First-principles data

ωB97X-D3(BJ) run on the gas-phase protolysis WH2Cp2 + HN(CH3)2 → WH(N(CH3)2)Cp2 + H2 finished: new W–N bond length in the first product = 2.06 Å, Mayer bond order between the newly bonded W and N atoms in the first product = 0.94, Hirshfeld charge of W in the first product = 0.32 e, newly formed H–H bond length in the second product = 0.76 Å, Mayer bond index for the second product's new H-H bond = 1.00